cleavage of the Si-C bond of SiF3-C2H5 by water in aqueous solution, with SiF3-C2H5 as a cluster model of a low-k film as made or after a plasma, associative pathway in pure water, 3 extra explicit H2O by DLPNO-CCSD(T)/CBS//B3LYP-D4 plus ωB97M-V/SMD solvation (remark: this method missed its lab check) → G_rel of the reactant complex (RC) at 25 °C, with the infinitely separated reactants set to zero 26.1 kJ mol⁻¹, G_rel of the intermediate (adduct, 25 °C, separated reactants as reference) 38.9 kJ mol⁻¹, Gibbs free energy of TS2 (Si–C bond cleavage with 2 H transfers) relative to the separated reactants at 25 °C 161.7 kJ mol⁻¹, ΔGPC relative to isolated reactants (T = 25 °C) -68.3 kJ mol⁻¹
the aqueous oxidation of the In-P bond of In(OH)2(H2O)-PH2 (a cluster model of InP) by H2O2 with H3O⁺, 3 further explicit waters, etchant at 1 mol/L, its parts already together, multistep oxidation by r2SCAN-D4/SMD//B3LYP-D4 (remark: this method missed its lab check; includes the metal's uptake of water; the metal may hold too few waters) → G_rel of the reactant complex (RC) at 25 °C, with the infinitely separated reactants set to zero -68.6 kJ mol⁻¹, free energy of the first TS referenced to the isolated reactants, P-O forming, O-O breaking, 2 H transferred, T = 25 °C -8.2 kJ mol⁻¹, Gibbs energy of the third transition state relative to the separated reactants (In-O forms and In-P breaks, 25 °C) -338.6 kJ/mol
aqueous-phase scission of the tantalum–oxygen bond in TaO(OH)2-OTaO(OH)2 (a molecular model for Ta2O5) by H3PO4, 1 further explicit water, etchant at 1 M, pathway in which the metal is attacked first by the new group by PBE0-D3(BJ)/SMD//B3LYP-D4 (remark: this method missed its lab check; includes the metal's uptake of water; the metal may hold too few waters; forms with a further bridge, which can be much lower, were left out) → G_rel of the reactant complex (RC) at 25 °C, with the infinitely separated reactants set to zero -36.6 kJ mol⁻¹, G_rel of the 1st intermediate (intact bond, new metal-bound group other than H2O, T = 25 °C, referenced to separated reactants) -72.4 kJ mol⁻¹, free energy of the Ta–O bond-forming/H-transfer transition state TS2 at 25 °C relative to the reactants at infinite separation -63.9 kJ mol⁻¹, ΔG(IM2) relative to isolated reactants (bond unbroken, new metal-bound group other than H₂O, T = 25 °C) -83.1 kJ mol⁻¹, G_rel of the 3rd TS (Ta-O bond-breaking step, T = 25 °C, zero at isolated reactants) -25.8 kJ mol⁻¹, ΔGPC relative to isolated reactants (T = 25 °C) -39.6 kJ mol⁻¹
the aqueous cleavage of the Sn-O bond of SnF3-OSi(OH)3 (a cluster model of a silicate of Sn) by HF, 3 further explicit waters, etchant at 1 mol/L, a path on which the metal first binds the new group by ωB97M-V/C-PCM//B3LYP-D4 (remark: this method missed its lab check; includes the metal's uptake of water; the metal may hold too few waters; forms with a further bridge, which can be much lower, were left out) → G_rel of the reactant complex (RC) at 25 °C, with the infinitely separated reactants set to zero -109.8 kJ mol⁻¹, free energy of the Sn–F bond-forming transition state TS1 relative to the isolated reactants at 25 °C -72.4 kJ mol⁻¹, G_rel of the 1st intermediate (intact bond, new metal-bound group other than H2O, T = 25 °C, referenced to separated reactants) -125.3 kJ mol⁻¹, free energy of the hydrogen-transfer transition state TS2 with respect to the isolated reactants at 25 °C -117.9 kJ mol⁻¹, ΔG(IM2) relative to isolated reactants (bond unbroken, new metal-bound group other than H₂O, T = 25 °C) -127.4 kJ mol⁻¹, G_rel of the 3rd TS (Sn-O bond-breaking step, T = 25 °C, zero at isolated reactants) -81.9 kJ mol⁻¹
the aqueous cleavage of the Si-O bond of Si(OH)3-OSi(OH)2F (a cluster model of SiO2) by F⁻, 3 further explicit waters, etchant at 1 mol/L, associative path by ωB97M-V/C-PCM//B3LYP-D4 (remark: this method missed its lab check) → G_rel of the reactant complex (RC) at 25 °C, with the infinitely separated reactants set to zero -15.3 kJ mol⁻¹, free energy of the Si–F bond-forming transition state TS1 relative to the isolated reactants at 25 °C 19.1 kJ mol⁻¹, G_rel of the intermediate (adduct, 25 °C, separated reactants as reference) -4.1 kJ mol⁻¹, ΔG‡(TS2) with respect to the separated reactants for Si–O bond scission at 25 °C 31.1 kJ mol⁻¹, ΔGPC relative to isolated reactants (T = 25 °C) 12.3 kJ mol⁻¹
acetic acid-assisted hydrolysis of the Si-N bond of Si(NHSiH3)2(OH)-NHSiH3 (a cluster model of silicon nitride) in aqueous solution, associative pathway, 3 additional explicit waters, etchant concentration 1 mol/L by ωB97M-V/SMD//B3LYP-D4 (remark: this method missed its lab check) → G_rel of the reactant complex (RC) at 25 °C, with the infinitely separated reactants set to zero 18.0 kJ mol⁻¹, activation free energy ΔG‡ from the isolated reactants to TS1 at 25 °C (H transfer with formation of the Si-O bond) 60.0 kJ mol⁻¹, G_rel of the intermediate (adduct, 25 °C, separated reactants as reference) 26.3 kJ mol⁻¹, ΔGPC relative to isolated reactants (T = 25 °C) -8.1 kJ mol⁻¹
the aqueous oxidation of the Si-Sb bond of SiF3-SbH2 (a cluster model of antimony-doped silicon) by H2O2, 3 further explicit waters, etchant at 1 mol/L, multistep oxidation by LC-ωPBE-D3(BJ)/SMD//B3LYP-D4 (remark: this method missed its lab check) → G_rel of the reactant complex (RC) at 25 °C, with the infinitely separated reactants set to zero 31.0 kJ mol⁻¹, activation free energy ΔG‡ from the isolated reactants to TS1 at 25 °C (H transfer with formation of the Si-O bond) 35.1 kJ mol⁻¹, G_rel of the intermediate (adduct, 25 °C, separated reactants as reference) 33.2 kJ mol⁻¹, Gibbs free energy of TS2 (Sb–O bond formation, Si–Sb and O–O bond cleavage, H transfer) relative to the separated reactants at 25 °C 75.6 kJ mol⁻¹, ΔGPC relative to isolated reactants (T = 25 °C) -418.1 kJ mol⁻¹
aqueous-phase reaction Si(OH)3-Si(SiH3)(GeH3)2 + HF2⁻ (Si–Si cleavage, SiGe cluster model), associative pathway, 3 additional explicit waters, etchant concentration 1 mol/L by ωB97M-V/SMD//B3LYP-D4 (remark: this method missed its lab check) → G_rel of the reactant complex (RC) at 25 °C, with the infinitely separated reactants set to zero 6.4 kJ mol⁻¹, free energy of the Si–F bond-forming transition state TS1 relative to the isolated reactants at 25 °C 52.0 kJ mol⁻¹, free energy of intermediate 1 (adduct) at 25 °C with respect to the separated reactants 25.2 kJ mol⁻¹, ΔG(TS2, Si–Si cleavage) vs. separated reactants at 25 °C 36.3 kJ mol⁻¹, ΔG of the second intermediate vs. separated reactants (bond broken, new group bound to the center, 25 °C) 4.2 kJ mol⁻¹, free energy of the third activated complex (H transfer) relative to the sum of the individual reactant free energies at 25 °C 15.7 kJ mol⁻¹
water-induced splitting of the Si–N linkage of Si(NH2)2(OH)-NHSiH3 (a molecular model of silicon nitride) in aqueous media, 1 additional explicit water molecule(s), neat water, associative pathway by r2SCAN-D4/SMD//B3LYP-D4 (remark: this method missed its lab check) → G_rel of the reactant complex (RC) at 25 °C, with the infinitely separated reactants set to zero 5.0 kJ mol⁻¹, Gibbs activation energy ΔG‡ of TS1 measured from the separate reactants (2 H transfers with formation of the Si-O bond, 25 °C) 56.5 kJ mol⁻¹, free energy of intermediate 1 (adduct) at 25 °C with respect to the separated reactants -13.1 kJ mol⁻¹, G_rel of intermediate 2 (adduct, 25 °C, reference: reactants at infinite separation) 32.3 kJ mol⁻¹, Gibbs free energy of the third intermediate (adduct) relative to the separated reactants at 25 °C 23.3 kJ mol⁻¹, TS4 Gibbs energy ΔG referenced to the separate reactants at 25 °C (Si–N bond rupture) 26.3 kJ mol⁻¹
the aqueous cleavage of the Si-N bond of Si(NH2)F2-NHSiH3 (a cluster model of silicon nitride) by H2F3⁻, 3 further explicit waters, etchant at 1 mol/L, associative path by PBE0-D3(BJ)/SMD//B3LYP-D4 (remark: this method missed its lab check) → G_rel of the reactant complex (RC) at 25 °C, with the infinitely separated reactants set to zero 26.1 kJ mol⁻¹, activation free energy ΔG‡ from the isolated reactants to TS1 at 25 °C (H transfer with formation of the Si-F bond) 36.4 kJ mol⁻¹, free energy of intermediate 1 (adduct) at 25 °C with respect to the separated reactants 2.2 kJ mol⁻¹, G_rel of the 2nd TS (3 H transfers, T = 25 °C, zero at isolated reactants) 10.6 kJ mol⁻¹, G_rel of intermediate 2 (adduct, 25 °C, reference: reactants at infinite separation) -38.7 kJ mol⁻¹, G_rel of the 3rd TS (Si-O bond-forming step, T = 25 °C, zero at separated reactants) -4.6 kJ mol⁻¹
neutral Ge–O bond hydrolysis in Ge(OH)–OGeOH (GeO cluster model) in water, associative pathway in pure water, 3 extra explicit H2O by ωB97M-V/SMD//B3LYP-D4 (remark: this method missed its lab check) → G_rel of the reactant complex (RC) at 25 °C, with the infinitely separated reactants set to zero 21.9 kJ mol⁻¹, free energy of intermediate 1 (adduct) at 25 °C with respect to the separated reactants -7.2 kJ mol⁻¹, G_rel of the 2nd TS (3 H transfers, T = 25 °C, zero at isolated reactants) 29.1 kJ mol⁻¹, G_rel of intermediate 2 (adduct, 25 °C, reference: reactants at infinite separation) -3.1 kJ mol⁻¹, Gibbs energy of the third transition state relative to the separated reactants (Ge-O forms and Ge-O breaks, 25 °C) 11.2 kJ/mol, ΔGPC relative to isolated reactants (T = 25 °C) 0.4 kJ mol⁻¹
the aqueous cleavage of the Si-C bond of Si(OH)3-CH3 (a cluster model of a low-k organosilicate) by HF2⁻, 1 further explicit water, etchant at 1 mol/L, associative path by ωB97M-V/SMD//B3LYP-D4 (remark: this method missed its lab check; with so few waters the separated reactants lie too high, so the etchant seems too reactive) → G_rel of the reactant complex (RC) at 25 °C, with the infinitely separated reactants set to zero 7.2 kJ mol⁻¹, free energy of the Si–F bond-forming transition state TS1 relative to the isolated reactants at 25 °C 55.3 kJ mol⁻¹, G_rel of the intermediate (adduct, 25 °C, separated reactants as reference) 40.2 kJ mol⁻¹, relative free energy of TS2 at 25 °C (Si-C cleavage and H transfer, separated reactants taken as zero) 147.5 kJ mol⁻¹, ΔGPC relative to isolated reactants (T = 25 °C) -82.0 kJ mol⁻¹
Ge wet-etch step modeled by Ge-Ge cleavage of the Ge(OH)F2-GeH3 cluster with HF in water, associative pathway, 3 additional explicit waters, etchant concentration 1 mol/L by r2SCAN-D4/SMD//B3LYP-D4 (remark: this method missed its lab check) → G_rel of the reactant complex (RC) at 25 °C, with the infinitely separated reactants set to zero 18.2 kJ mol⁻¹, activation free energy ΔG‡ from the isolated reactants to TS1 at 25 °C (H transfer with formation of the Ge-F bond) 19.7 kJ mol⁻¹, G_rel of the intermediate (adduct, 25 °C, separated reactants as reference) 15.2 kJ mol⁻¹, Gibbs energy ΔG of the second TS (germanium–germanium bond cleavage and hydrogen transfer) relative to the separate reactants at 25 °C 172.5 kJ mol⁻¹, ΔGPC relative to isolated reactants (T = 25 °C) 15.6 kJ mol⁻¹
aqueous cleavage of the Si-O bond of Si(CH=CH2)(CH3)2-OSiH3 (a cluster model of a silylated oxide or low-k film) by HF with H3O⁺, direct mechanism with no adduct intermediate, 3 additional explicit waters, preformed etchant complex at 1 mol/L by PBE0-D3(BJ)/SMD//B3LYP-D4 (remark: this method missed its lab check) → G_rel of the reactant complex (RC) at 25 °C, with the infinitely separated reactants set to zero 22.9 kJ mol⁻¹, ΔG‡ relative to separated reactants (Si–F forming, Si–O breaking, 3 H transfers, 25 °C) 84.4 kJ mol⁻¹, ΔGPC relative to isolated reactants (T = 25 °C) 11.8 kJ mol⁻¹
Si–N scission reaction between F⁻ and a water-solvated silicon nitride cluster (Si(NH2)3-NH2), associative pathway, 4 additional explicit waters, etchant concentration 1 mol/L by r2SCAN-D4/SMD//B3LYP-D4 (remark: this method missed its lab check) → G_rel of the reactant complex (RC) at 25 °C, with the infinitely separated reactants set to zero 13.7 kJ mol⁻¹, free energy of the Si–F bond-forming transition state TS1 relative to the isolated reactants at 25 °C 47.1 kJ mol⁻¹, free energy of intermediate 1 (adduct) at 25 °C with respect to the separated reactants 32.6 kJ mol⁻¹, free energy of the hydrogen-transfer transition state TS2 with respect to the isolated reactants at 25 °C 28.8 kJ mol⁻¹, G_rel of intermediate 2 (adduct, 25 °C, reference: reactants at infinite separation) 16.2 kJ mol⁻¹, Gibbs free energy of the third intermediate (adduct) relative to the separated reactants at 25 °C 16.9 kJ mol⁻¹
aqueous cleavage of the Si-H bond of Si(OH)-H on an edge of a ten-atom cage cut from silicon and capped with H, as on a (100) face (a cluster model of silicon) by acid hydrolysis with H3O⁺, explicit solvation by 3 extra waters, 1 molar etchant, direct channel, not via an adduct by r2SCAN-D4/SMD//B3LYP-D4 (remark: this method missed its lab check; probably too high, as the hydronium must stay beside the bond) → G_rel of the reactant complex (RC) at 25 °C, with the infinitely separated reactants set to zero 23.9 kJ mol⁻¹, Gibbs energy of the activated complex minus that of the isolated reactants at 25 °C (Si–O formation and Si–H rupture with transfer of hydrogen) 106.9 kJ mol⁻¹, ΔGPC relative to isolated reactants (T = 25 °C) -41.0 kJ mol⁻¹